Within LDA, VMoS₄ in P6̄m2, hexagonal is found to have a net magnetization of 0.00 μ_B/atom.

Within PBE+U, FeBiO₃ in R3c, rhombohedral (-1.5% biaxial strain in the (0001) plane) (remark: not the ground state) is found to have a net magnetization of 1.00 μ_B/atom. In the lab, FeBiO3 (perovskite) shows a saturation moment per atom of 0.01 μB (in a saturating field, 5 K, weak ferromagnetism of canted antiferromagnet, epitaxial film, SQUID magnetometry).

Within WC, NiCo₂ in P3̄m1, trigonal is found to have a net magnetization of 1.29 μ_B/atom.

Mn₂PAs in Pmc2₁, orthorhombic (-1.5% biaxial strain in the (001) plane) was studied in PBE, where its net magnetization equals 0.76 μ_B/atom.

Within r2SCAN, Ni₂BO₃F in Pnma, orthorhombic is found to have a net magnetization of 0.00 μ_B/atom.

BiVS2Se2 in P3m1 was studied in r2SCAN+rVV10, where its net magnetization equals 0.16 μ_B/atom.

Within r2SCAN, VSeO₅ in Pnma, orthorhombic is found to have a net magnetization of 0.14 μ_B/atom.

GaVZn₄O₇ in C2/c, monoclinic was studied in PBE+U, where its net magnetization equals 0.15 μ_B/atom.

Within r2SCAN+rVV10, Fe₄Mn in Fmmm, orthorhombic is found to have a net magnetization of 2.03 μ_B/atom.

BiTi₈O₇ in Cmmm, orthorhombic (+1.2% biaxial strain in the (001) plane) was studied in PBE, where its net magnetization equals 0.04 μ_B/atom.

Within PBE, Ni₂CoFe₂ in I4mm, tetragonal is found to have a net magnetization of 1.06 μ_B/atom.

Within PBE+D3(BJ), VBiS₄ in P2/m, monoclinic (+1.5% uniaxial strain along [010], other dimensions held) is found to have a net magnetization of 0.03 μ_B/atom.